With r²SCAN, we obtain for substitutional P on the N site at a pure-edge threading dislocation (b = a) in GaN [P63mc] (Burgers vector 1/3⟨11-20⟩, line along [0001], glide plane (1-100), core structure: 8 ring, one defect per 10.4 Å of line) a dNN(P) at the dislocation core, q = 0 of 1.78 Å, a Löwdin Q(P), core site, charge state 0 of 0.34 e, a distance r from the core center, most stable site, charge state 0 of 1.9 Å and a percentage excess in Voronoi volume, in the pristine core, at its preferred site in charge state 0 of 4.4 %.
With GGA-PBEsol, we obtain for Ag-site P impurity at the edge dislocation (b = 1/2⟨110⟩) in Ag [Fm-3m] (b = 1/2⟨110⟩, ξ ∥ ⟨112⟩, (111) glide plane, defect repeated periodically every 9.9 Å along the line) a shortest interatomic distance to P at the core of 2.65 Å, a q_Löwdin(P) at the dislocation core of -0.88 e, a lowest-energy site to core center distance of 5.5 Å and a percentage excess in Voronoi volume at its preferred site in the pristine core of -2.0 %.
With r²SCAN, we obtain for P on N's site at the threading edge (a-type) dislocation in AlN [P63mc] (Burgers vector 1/3⟨11-20⟩, line along [0001], glide plane (1-100), core structure: 4 ring, one defect per 10.0 Å of line) a nearest-neighbor distance of P in bulk, q = 0 of 2.19 Å, a q_Löwdin(P), bulk, defect charge 0 of -0.51 e and a relaxation volume in the bulk, charge state 0 of 15.2 Å3.